DFT results

[DFT-HSE06] PbB2SnO6 (R-3), +1% uniaxial strain along [0001]: theoretical band gap = 4.93 eV